DFT results

r2SCAN+rVV10 gives a (101)-oriented surface of La2BiN [P4/nmm, tetragonal] (terminated by La over N) a work function of 1.80 eV.
r2SCAN+rVV10 gives the (0001) surface of La5Sb3 [P63/mcm] (ending in La3Sb3 over 2 La) a work function of 3.04 eV.
r2SCAN+rVV10 gives a (100)-oriented surface of cubic CaAuBi (terminated by half a layer of Au over CaBi) a work function of 3.65 eV.
r2SCAN gives the (100) surface of AuAl [P21/m] (ending in Al over Au) a work function of 4.33 eV.
r2SCAN predicts that a (10-10)-oriented surface of LaScRh2Ga2 [P-3m1, trigonal] (terminated by half a layer of LaSc over RhGa) has a work function of 2.28 eV.
r2SCAN gives a (10-10)-oriented surface of LaAl2Ge2 [P-3m1, trigonal] (terminated by half a layer of La over AlGe) a work function of 2.80 eV.
r2SCAN predicts that a (010)-oriented surface of Ni3Sn [Pmmn, orthorhombic] (terminated by NiSn over 2 Ni) has a work function of 4.26 eV.
r2SCAN predicts that the (100) surface of Zr2NiPdCu2In2 [P-4m2] (ending in ZrPdCuIn over ZrNiCuIn) has a work function of 4.22 eV.